Simulation summary

When B11 AgZr is calculated with DFT (PBEsol), the density of electronic states g(E) within roughly 0.2 eV on either side of the Fermi level is 0.560 states/eV per atom and the avg. Fermi velocity vF is 4.956 10⁵ m/s.

When CuAu-ordered AlGaN2 (-2% biaxial strain in the (001) plane) is calculated with DFT (PBE), the lowest zone-center optical phonon frequency (negative if imaginary) is 244.4 cm^-1.

We ran PBE0@PBE on cubic potassium hexabromostannate (Fm-3m, No. 225) (-1.6% biaxial strain in the (001) plane) and found that its calculated min. direct gap is 2.864 eV.

We ran r2SCAN meta-GGA on magnesium cadmium tungsten oxide (MgCdW2O8) (P2, No. 3) and found that its distance from magnesium to the closest atom in its first coordination shell is 2.098 Å.